DFT results

* orthorhombic HfGeSi<sub>2</sub>O<sub>8</sub> (No. 25), superlattice period 2 + 2: GGA-PBEsol calculated density 6.404 g cm⁻³, average nearest-neighbor distance ⟨d<sub>NN</sub>⟩ 1.808 angstrom, a 6.247 angstrom, unit cell dimension b 6.256 angstrom, unit-cell edge length c 5.777 angstrom, mean nearest-neighbour (NN) distance of germanium for a coordination number of 6 1.916 angstrom
* orthorhombic MnFeB<sub>2</sub> (No. 31): GGA-PBE calculated density 6.738 g cm⁻³, average nearest-neighbor distance ⟨d<sub>NN</sub>⟩ 1.976 angstrom, a 2.967 angstrom, unit cell dimension b 5.406 angstrom, unit-cell edge length c 4.069 angstrom, mean nearest-neighbour (NN) distance of manganese for a coordination number of 7 2.166 angstrom
* LaPd2GaSb (P4/nmm), 1 + 1 superlattice: GGA-PBE calculated density 8.397 g cm⁻³, average nearest-neighbor distance ⟨d<sub>NN</sub>⟩ 2.758 angstrom, a 4.536 angstrom, unit-cell edge length c 10.44 angstrom, mean nearest-neighbour (NN) distance of antimony for a coordination number of 4 2.679 angstrom, mean nearest-neighbour (NN) distance of gallium for a coordination number of 4 2.540 angstrom
* orthorhombic ordered YHf<sub>0.5</sub>Ti<sub>0.5</sub>C<sub>4</sub> (No. 47), superlattice period 2 + 2: GGA-PBEsol calculated density 7.141 g cm⁻³, average nearest-neighbor distance ⟨d<sub>NN</sub>⟩ 1.866 angstrom, a 3.518 angstrom, unit cell dimension b 6.112 angstrom, unit-cell edge length c 10.82 angstrom, mean nearest-neighbour (NN) distance of hafnium for a coordination number of 12 2.359 angstrom